Computed values

m-zirconia, point defect Rh_Zr, charge -2, spin 1/2, about C1 symmetry, nucleus: Zr with 7 O at 1.98 to 2.27 Å, 3.26 Å from the atom with the most spin by DD-PBE0 on HSE06 geometries (remark: hardly checked against measurements for such a metal; this charge is never the stable one; the isotropic part is numerically unsure by about 3 MHz; the isotropic part lacks core polarization) → isotropic ⁹¹Zr hyperfine coupling a 1.88 MHz